First-principles data

According to r2SCAN+SOC, the (110) orthorhombic PtSi surface (Pnma) (4.5 Å thick) (remark: doubtful: it includes the strain energy of another functional's geometry) has an E_surf of 1.5 J/m^2.
According to WC, the (0001) surface of CrAl3 (P63/mmc) (9.1 Å film) (remark: doubtful: it includes the strain energy of another functional's geometry) has an E_surf of 1.2 J/m^2.
According to HSE06, a (110)-oriented surface of cubic PdCuAl2 intermetallic (Fm-3m) (10.6 Å thick) (remark: doubtful: it includes the strain energy of another functional's geometry) has an E_surf of 1.2 J/m^2.
At the PET-MAD-S 1.6 (machine-learned potential) level, the (100) surface of CaZn2Si2 (I4/mmm) (6.3 Å film) shows an E_surf of 1.0 J/m^2.
At the MS-PBEl level, the (110) tetragonal Pd4SiP surface (I41/amd) (8.0 Å thick) (remark: doubtful: it includes the strain energy of another functional's geometry) shows an E_surf of 1.0 J/m^2.
At the HISS level, a (110)-oriented surface of cubic V3Mo intermetallic (Fm-3m) (6.4 Å thick) (remark: doubtful: it includes the strain energy of another functional's geometry) shows an E_surf of 3.0 J/m^2.
According to r2SCAN+SOC, the (001) tetragonal rhodium tungsten oxide Rh2WO6 surface (P42/mnm) (13.5 Å thick) has an E_surf of 1.6 J/m^2.
At the PET-MAD-S 1.6 (machine-learned potential) level, a (0001)-oriented surface of rhombohedral TiW3 intermetallic (R-3m) (3.7 Å thick) shows an E_surf of 3.4 J/m^2.
According to HSE06, the (100) surface of Ge9C (Imm2) (7.7 Å film) (remark: doubtful: it includes the strain energy of another functional's geometry) has an E_surf of 1.0 J/m^2.
At the SevenNet-0 (machine-learned potential) level, the (010) monoclinic ordered Cd0.5Hg0.5Se surface (Cm) (6.5 Å thick) shows an E_surf of 0.2 J/m^2.
According to HSE06, a (101)-oriented surface of tetragonal Y5PtZn4 intermetallic (P4/mmm) (10.4 Å thick) (remark: doubtful: it includes the strain energy of another functional's geometry) has an E_surf of 1.3 J/m^2.
At the MACE-MPA-0 (machine-learned potential) level, the (100) orthorhombic sodium palladium selenide Na2PdSe2 surface (Cmc21) (5.5 Å thick) shows an E_surf of 0.7 J/m^2.
At the optPBE-vdW level, the (010) monoclinic magnesium lead selenide MgPb4Se5 surface (C2/m) (8.4 Å thick) (remark: doubtful: it includes the strain energy of another functional's geometry) shows an E_surf of 0.4 J/m^2.
At the LDA+U level, the (100) monoclinic titanium tungsten oxide TiWO3 surface (C2/m) (10.4 Å thick) (remark: doubtful: it includes the strain energy of another functional's geometry) shows an E_surf of 1.6 J/m^2.
At the r²SCAN level, the (010) surface of BaPtZn3 (Cmc21) (12.0 Å film) shows an E_surf of 0.6 J/m^2.
According to r2SCAN+rVV10, the (010) orthorhombic barium iridium phosphide BaIrP surface (Cmce) (7.7 Å thick) has an E_surf of 1.5 J/m^2.